crystal, symmetry, system, method, remark, result, experiment
interstitial O2 in a-InGaZnO4, -, mean over sites next to voids, HSE06 (relaxed in HSE06) + transition-state theory with r²SCAN prefactors, a learned potential made the glass; not checked against measurements; it may sooner change its charge at most sites; a lower hop is often missed; one hop doesn't show how mobile it is, "log10 of the per-second rate of O2 relocation over the lowest barrier, 0 charge state, 100 °C -15.8; log10 of the per-second rate of O2 relocation over the lowest barrier, 0 charge state, 250 °C -7.8; log10 of the per-second rate of O2 relocation over the lowest barrier, 0 charge state, 400 °C -3.3", -
reaction TaCp(NH)(CO)2* → TaCp(CO)2* + NH* on N-terminated ε-TaN(10-11), -, -, harmonic transition-state theory on RPBE//rev-vdW-DF2, "a pose with a barely broken bond is lower; the barrier may be far too high, as the path may not begin at the reactant's lowest pose; only an estimate, as no saddle converged", "common logarithm of the rate constant of the back reaction in s⁻¹ per site, at 300 °C and unit coverages 2.1", -
MoB (molybdenum monoboride), No. 141, -, RPBE, -, lattice parameter along the a axis 3.1386 angstrom; cell length c 17.0889 angstrom, "a = 3.105 Å (MoB type, tetragonal)"
surface reaction BH3_ads → BH2_ads + H_ads on Mo(321) with 7.2 × 10¹⁴ cm⁻² of preadsorbed Cl, -, 1.11 nm² surface supercell, r²SCAN+rVV10//rev-vdW-DF2, "not checked against measurements; the layer rearranges into a higher form than its reference, and a lower one may exist", ΔE_rxn (species adsorbed separately) -0.60 eV, -